First-principles data

Cr3 Cu2 (I4/mmm), at 4 GPa by r2SCAN (remark: doubtful) → unit-cell edge length a 2.977 Å, lattice constant c 13.99 Å, ρ 7.581 g/cc, average nearest-neighbour interatomic distance 2.507 Å, mean distance between the Cr site and its first-shell neighbors 2.678 Å